Crystal	Case	Functional	Ba–O(carboxyl) distance [Å]	Shortest barium–water bond length [Å]	d_max(Ba–OH2) [Å]
[Ba(C3H2O4)(H2O)8] (solvent: water)	tricapped trigonal prismatic, singlet, ligand bound by 1 carboxyl O; ligand, in any protonation state: malonate	B3LYP-D4/C-PCM with no outer waters	2.729	2.793	2.928